Computed values

| Formula | System | Method | Remark | log10 γ (reaction probability per gas-phase collision with the surface, no blocking by the layer, 300 °C) |
|---|---|---|---|---|
| the reaction MoOCl3* → MoCl3* + O* on Mo(110) precovered with 10.7 O per nm² | 1.12 nm² cell | harmonic transition-state theory on r2SCAN+rVV10//rev-vdW-DF2 | the same calculation in rev-vdW-DF2 missed its lab check on clean surfaces' barriers; the layer has a lower arrangement that the search missed; the barrier may be far too high, as the path may not begin at the reactant's lowest pose; the layer rearranges into a higher form than its reference, and a lower one may exist; only an estimate, as no saddle converged; may be too fast, as any rise to the separated fragments isn't counted | 0.0 |